First-principles data

compound, symmetry, theory, formation enthalpy [eV atom⁻¹]
LiWO3, C2/m, r2SCAN+U, -2.2
Cs2Bi2USe6, C2/m, r2SCAN+rVV10, -1.1
Ca2Al2Sn2O9, Pbcn, r²SCAN, -2.8
MnSc3Hf3N8, R-3m, r²SCAN, -1.8